Simulation summary

We ran r2SCAN+rVV10 on the band of the torsion of OH bonded to Si (one mode per cell) at the reacting site after the step O-H* + HfCp2Cl2 → O-Hf(C5H5)2Cl* + HCl on Q³ α-cristobalite SiO2(101) surface (4.9 SiOH nm⁻²) (1.6 nm² supercell) (remark: such values missed their lab check in r2SCAN+rVV10; the product may have lower forms; less sure, as it couples to atoms that were held) and found that its band position (harmonic approximation) is 505 cm^-1 and its ν̃_harm with H replaced by ²H is 370 cm^-1.

When the band of the O-H stretch of hydrogen-bonded OH bonded to two Hf (one mode per cell) at the reacting site before the step O-H* + AlMe3 → O-AlMe2* + CH4 on OH-covered monoclinic HfO2(-111) (2.3 terminal OH nm⁻², 2.3 bridging OH nm⁻²) (1.3 nm² supercell) is calculated with PBEsol (remark: such values missed their lab check in r2SCAN+rVV10), the band position (harmonic approximation) is 2687 cm^-1.

We ran rev-vdW-DF2 on the band of the Si-H stretch of SiH bonded to Ge and two Si (one mode per cell) beside the reacting site before the step GeH4(g) → GeH3* + H* (at two bonded surface atoms (bare Ge and bare Ge)) on (110)-oriented silicon with hydrogen surface termination outside the reaction site (1.3 nm² supercell) and found that its band position (harmonic approximation) is 2049 cm^-1.

When the band of the wag of CH2 bonded to C and three Ru (2 modes per cell) at the reacting site after the step ZnEt* → Zn* + Et* (earlier: ZnEt2 dissociates at its bond to Et) on pristine Ru(0001) (1.0 nm² supercell) is calculated with rev-vdW-DF2 (remark: such values missed their lab check in r2SCAN+rVV10; the product may have lower forms), the harmonic vibrational frequency (intensity-weighted average) is 1354 cm^-1.

We ran HSE06 at r2SCAN's lattice on O on P's site next to Si on In's site in zinc-blende InP in F-43m (charge +2, Cs symmetry, local vibrational mode: the 3rd highest of 7 found about its light atoms) (remark: the defect has a further local mode, which wasn't calculated) and found that its harmonic vibrational frequency (64-site supercell, single k-point) is 407 cm^-1.

We ran HSE06 at r2SCAN's lattice on a defect pair of a missing O atom and interstitial H in cubic yttrium oxide (charge +1, C1 symmetry, local vibrational mode: the 2nd highest of 3) (remark: the H fills the vacancy) and found that its harmonic wavenumber ν̃ is 868 cm^-1.

When the band of the C-H stretch of CH3 bonded to C (the lower in wavenumber of 2 such; one mode per cell) at the reacting site before the step Et* + H* → C2H6 (earlier: C2H6 dissociates at a bond to H) on pristine Mo(110) (1.1 nm² supercell) is calculated with rev-vdW-DF2 (remark: such values missed their lab check in r2SCAN+rVV10), the band position (harmonic approximation) is 2285 cm^-1.

When a gain peak (mostly the antisymmetric deformation of CH3 bonded to N) in the infrared difference spectrum (after less before, reacting groups only, field normal to the surface, 20 cm-1 line width) of the step SiMe3(NMe2) → SiMe3* + NMe2* on pristine GaN(10-10) (1.0 nm² supercell) is calculated with r2SCAN+rVV10 (remark: the product may have lower forms), the band position (harmonic approximation) is 1431 cm^-1.

When the band of the antisymmetric C-H stretch of CH3 bonded to N (the lower in wavenumber of 2 such; 2 modes per cell) at the reacting site after the step N-H* + Mo(NtBu)2(NMe2)2 → N-Mo(NtBu)2(NMe2)* + HNMe2 on β-Si3N4(0001) covered with NH2 (6.0 nm⁻²) and NH (6.0 nm⁻²) (1.5 nm² supercell) is calculated with PBEsol (remark: such values missed their lab check in r2SCAN+rVV10; the product may have lower forms), the harmonic vibrational frequency (intensity-weighted average) is 2915 cm^-1.

We ran PBEsol on the band of the antisymmetric deformation of SiH3 bonded to O (the lower in wavenumber of 2 such; one mode per cell) at the reacting site before the step O-SiH3* + H2O → O-SiH2(OH)* + H2 (earlier: SiH3(NiPr2) binds at O-H and loses NiPr2 as HNiPr2) on amorphous InGaZnO4 surface with 6.9 OH groups per nm² (1.2 nm² supercell) (remark: such values missed their lab check in r2SCAN+rVV10; one small patch, and a learned potential made the glass) and found that its band position (harmonic approximation) is 882 cm^-1.

We ran r2SCAN on a defect pair of Be on the Ga site and antisite Ga on the As sublattice in zincblende gallium arsenide (charge -1, C3v symmetry, local vibrational mode: the highest of 2, 2-fold degenerate) and found that its harmonic wavenumber ν̃ is 550 cm^-1 and its harmonic vibrational frequency (64-site supercell, single k-point) is 541 cm^-1.

We ran PBEsol on the band of the Mo-Cl stretch of Cl bonded to Ir and Mo (one mode per cell) at the reacting site after the step MoO2Cl2 → MoOCl2* + O* on pristine Ir(111) (1.0 nm² supercell) (remark: such values missed their lab check in r2SCAN+rVV10; the product may have lower forms) and found that its band position (harmonic approximation) is 352 cm^-1.

When a defect pair of Ge on the La site and N on the O site in A-type lanthanum oxide (charge 0, at a 4-fold site of O, C1 but nearly Cs symmetry, local vibrational mode: the 2nd highest of 2 found about its light atoms, mostly of atoms other than the defect's N) is calculated with RPBE at r2SCAN's lattice (remark: its lab check passed, but had no case like this; may lie within the host's longitudinal optical band), the harmonic wavenumber ν̃ is 545 cm^-1.

When the band of the symmetric N-H stretch of weakly hydrogen-bonded NH2 bonded to Hf (one mode per cell) at the reacting site before the step N-H* + N-Hf(NH2)3* → (N)2Hf(NH2)2* + NH3 (earlier: HfCl4 binds at N-H and loses Cl as HCl, then NH3 replaces the grafted group's Cl with NH2, releasing HCl (three times)) on AlN(10-10) surface with each top-layer Al capped by one NH2 and each top-layer N by one H (0.9 nm² supercell) is calculated with rev-vdW-DF2, the band position (harmonic approximation) is 3349 cm^-1.

When a defect pair of Si on the In site and a missing In atom in CuAu-I ordered InGaAs2 (In and Ga in alternate (001) planes (the real alloy is mostly random), charge -2, Cs symmetry, local vibrational mode: the 2nd highest of 3) is calculated with PBEsol at r2SCAN's lattice, the harmonic vibrational frequency (64-site supercell, single k-point) is 336 cm^-1.

We ran r2SCAN+rVV10 on the band of the umbrella of CH3 bonded to Si (2 modes per cell) at the reacting site after the step SiMe3(NMe2) → SiMe3* + NMe2* on pristine MgO(100) (1.4 nm² supercell) (remark: such values missed their lab check in r2SCAN+rVV10; the product may have lower forms) and found that its harmonic vibrational frequency (intensity-weighted average) is 1271 cm^-1 and its ν̃_harm with H replaced by ²H is 995 cm^-1.

When the band of the S-H stretch of weakly hydrogen-bonded SH bonded to Ge (one mode per cell) at the reacting site after the step S-H* + MoO2Cl2 → S-MoO2Cl* + HCl on (2×1)-reconstructed Ge(100) surface with each dimer capped by one SH and one H and all SH on the same side of the row (1.3 nm² supercell) is calculated with rev-vdW-DF2 (remark: the product may have lower forms), the band position (harmonic approximation) is 2494 cm^-1.

We ran PBEsol on the band of the Si-H stretch of SiH bonded to two Ge and Si (one mode per cell) at the reacting site after the step SiH3CH3(g) → SiH2CH3* + H* (at the two atoms of one dimer (bare Si and bare Si)) on clean Si0.5Ge0.5(001)-2×1 (2.5 nm² cell) (remark: the product may have lower forms) and found that its band position (harmonic approximation) is 2081 cm^-1.

When a defect pair of B on the Si site and Ti on the Hf site in hafnon (hafnium silicate) (charge -1, C2v symmetry, local vibrational mode: the 3rd highest of 4, in a phonon gap) is calculated with RPBE at r2SCAN's lattice (remark: its lab check passed, but had no case like this), the harmonic wavenumber ν̃ is 786 cm^-1.

When a defect pair of C on the Al site and Cl on the O site in alpha-alumina (charge +1, C1 symmetry, local vibrational mode: the highest of 3, mainly a stretch of O-C) is calculated with HSE06 at r2SCAN's lattice (remark: its lab check passed, but had no case like this), the harmonic wavenumber ν̃ is 1217 cm^-1.

When a defect pair of C on the S site and C on the S site in 2H-molybdenum disulfide in P6_3/mmc, #194 (2H polytype, at the measured lattice, charge 0, D3h symmetry, local vibrational mode: the highest of 5, shared by the defect's C and C) is calculated with r2SCAN, the harmonic wavenumber ν̃ is 712 cm^-1 and the harmonic LVM frequency ω of the doubly ¹³C-labeled defect (both ¹²C replaced) is 686 cm^-1.

We ran PBEsol at r2SCAN's lattice on a defect pair of Al on the Ge site and N on the O site in α-quartz germanium dioxide (charge +1, C1 symmetry, local vibrational mode: the 2nd highest of 5 found about its light atoms, in a phonon gap) (remark: its lab check passed, but had no case like this) and found that its harmonic wavenumber ν̃ is 686 cm^-1.